Computed values

Within TPSS, Ti6AlSiC4 (space group P-6m2) (remark: doubtful: it includes the strain energy of another functional's geometry) is found to have an E_f of -0.9 eV atom⁻¹.